First-principles data

beta-Ga2O3 (C2/m), In on Ga's site next to a vacancy of O, charge +1, spin 1/2, on the Ga site with 4 O at a mean 1.84 Å and the O site with 3 Ga at a mean 1.91 Å, about Cs symmetry | HSE06 (remark: this charge is never the stable one) | total spin population on the Ga atoms 0.17 electrons | total spin population on the In atoms 0.44 electrons | total spin population on the O atoms 0.39 electrons
monoclinic zirconium dioxide, Sn replacing Zr, charge -1, spin 1/2, about C1 symmetry, nucleus: Zr with 7 O at 2.07 to 2.27 Å, 3.52 Å from the atom with the most spin | r2SCAN on HSE06 geometries (remark: this charge is never the stable one) | CQ(⁹¹Zr) -21.0 MHz | Voronoi atomic spin population ρ 0.017 electrons
reactant complex (RC) of the oxidative addition Ni(PF3)3(g) + CH3CH2I(g) → Ni(C2H5)I(PF3)3(g), spin singlet | r2SCAN-D4//ωB97X-D3(BJ) (ωB97X-V for some structures) (remark: not checked against measurements) | H(298 K) − ΣH(free reactants, 298 K) -96.9 kJ/mol
tungsten (W) (Im-3m), S_W at a ⟨100⟩-type edge dislocation, Burgers vector b = ⟨100⟩, ξ = ⟨011⟩, glide on (011), linear defect density of 1 per 8.9 Å | r2SCAN on PBEsol geometries (remark: this method missed its lab check) | defect–dislocation interaction energy, with attraction counted as positive 3.26 eV